## aqueous-phase complex formation equilibrium [V(H₂O)₆]³⁺ + NO₃⁻ ⇄ [V(NO₃)(H₂O)₅]²⁺ + H₂O, ligand, in any protonation state: nitrate
PBE0-D3(BJ)/SMD//B3LYP-D4 with 12 explicit outer waters results
remark: the same calculation in ωB97M-V/SMD missed its lab check; the method's mean absolute error on like measurements is 3.3 log units
log₁₀ K_bind (25 °C): -5.7

## aqueous ligand substitution [Au(C₂H₈NO)(OH)(H₂O)₂]³⁺ + C₂H₇NO → [Au(C₂H₇NO)₂(H₂O)]³⁺ + 2 H₂O, ligand, in any protonation state: ethanolamine
DLPNO-CCSD(T)/CBS//B3LYP-D4 plus ωB97M-V/SMD solvation with no outer waters results
remark: the same calculation in ωB97M-V/SMD missed its lab check; the method's mean absolute error on like measurements is 9.5 log units; a structure keeps a stray imaginary mode
log₁₀ K_bind (25 °C): 22.2

## the aqueous equilibrium [Cu(H2O)4]⁺ + C6H8N3O2⁻ ⇌ [Cu(C6H8N3O2)(H2O)] + 3 H2O, ligand, in any protonation state: L-histidinate
PBE0-D3(BJ)/SMD//B3LYP-D4 with 12 explicit outer waters results
remark: the same calculation in ωB97M-V/SMD missed its lab check; the method's mean absolute error on like measurements is 3.3 log units
log₁₀ K_bind (25 °C): 10.9

## aqueous-phase complex formation equilibrium [Co(H₂O)₆]³⁺ + C₆H₄N₃⁻ ⇄ [Co(C₆H₅N₃)(OH)(H₂O)₄]²⁺ + H₂O, ligand, in any protonation state: benzotriazole
r2SCAN-D4/SMD//B3LYP-D4 with no outer waters results
remark: the same calculation in ωB97M-V/SMD missed its lab check; the method's mean absolute error on like measurements is 10.1 log units
log₁₀ K_bind (25 °C): 23.0

## binding of C₃H₂O₄²⁻ to [Pt(C₃H₂O₄)(H₂O)₂] in water to give [Pt(C₃H₂O₄)₂]²⁻ and 2 H₂O, ligand, in any protonation state: malonate
r2SCAN-D4/SMD//B3LYP-D4 with no outer waters results
remark: the same calculation in ωB97M-V/SMD missed its lab check; the method's mean absolute error on like measurements is 10.1 log units; a structure keeps a stray imaginary mode
log₁₀ K_bind (25 °C): 19.2

## the aqueous equilibrium [Au(SO4)(H2O)]⁻ + SO4²⁻ ⇌ [Au(SO4)2]³⁻ + H2O, ligand, in any protonation state: sulfate
PBE0-D3(BJ)/SMD//B3LYP-D4 with 12 explicit outer waters results
remark: the same calculation in ωB97M-V/SMD missed its lab check; the method's mean absolute error on like measurements is 3.3 log units
log₁₀ K_bind (25 °C): -2.9

## aqueous equilibrium [In(H3SiO4)(H2O)5]²⁺ + H3SiO4⁻ ⇌ [In(H3SiO4)2(H2O)5]⁺, ligand, in any protonation state: silicate
ωB97M-V/SMD//B3LYP-D4 with no outer waters results
remark: this method missed its lab check; the method's mean absolute error on like measurements is 9.3 log units
log₁₀ K_bind (25 °C): 10.8
standard reaction free energy ΔG° at 25 °C: -61.8 kJ/mol

## conversion of [Pt(C₂H₈N₂)(H₂O)₂]²⁺ to [Pt(C₂H₈N₂)₂]²⁺ in water with uptake of one C₂H₈N₂ and loss of 2 H₂O, ligand, in any protonation state: ethylenediamine
r2SCAN-D4/SMD//B3LYP-D4 with no outer waters results
remark: the same calculation in ωB97M-V/SMD missed its lab check; the method's mean absolute error on like measurements is 10.1 log units
log₁₀ K_bind (25 °C): 29.9

## the aqueous equilibrium [Ni(C6H5N3)(H2O)5]²⁺ + C6H5N3 ⇌ [Ni(C6H5N3)2(H2O)4]²⁺ + H2O, ligand, in any protonation state: benzotriazole
r2SCAN-D4/SMD//B3LYP-D4 with 12 explicit outer waters results
remark: the same calculation in ωB97M-V/SMD missed its lab check; the method's mean absolute error on like measurements is 2.9 log units
log₁₀ K_bind (25 °C): 1.7

## conversion of [Co(H₂O)₆]²⁺ to [Co(C₁₀H₈N₂)(H₂O)₄]²⁺ in water with uptake of one C₁₀H₈N₂ and loss of 2 H₂O, ligand, in any protonation state: 2,2′-bipyridine
LC-ωPBE-D3(BJ)/SMD//B3LYP-D4 with no outer waters results
remark: the same calculation in ωB97M-V/SMD missed its lab check; the method's mean absolute error on like measurements is 10.4 log units
log₁₀ K_bind (25 °C): 12.7

## aqueous-phase complex formation equilibrium [In(H₂O)₆]³⁺ + C₃H₆NO₂⁻ ⇄ [In(C₃H₇NO₂)(OH)(H₂O)₄]²⁺ + H₂O, ligand, in any protonation state: L-alaninate
ωB97M-V/C-PCM//B3LYP-D4 with no outer waters results
remark: the same calculation in ωB97M-V/SMD missed its lab check
log₁₀ K_bind (25 °C): 30.7

## aqueous equilibrium [Au(H2O)2]⁺ + C10H12N2O8⁴⁻ ⇌ [Au(C10H13N2O8)(OH)]³⁻ + H2O, ligand, in any protonation state: ethylenediaminetetraacetate
ωB97M-V/SMD//B3LYP-D4 with no outer waters results
remark: this method missed its lab check; the method's mean absolute error on like measurements is 9.3 log units
log₁₀ K_bind (25 °C): 20.3
standard reaction free energy ΔG° at 25 °C: -116.2 kJ/mol